DFT results

AlRu in Pm3̄m, Br at a vacancy trap on the Al sublattice, Br adjacent to 8 Ru and 6 Al; r2SCAN; closest Br-Ru contact 2.54 Å; closest Br-Al contact 3.11 Å; off-center displacement of Br from the vacancy at the nearest ideal Al site 0.00 Å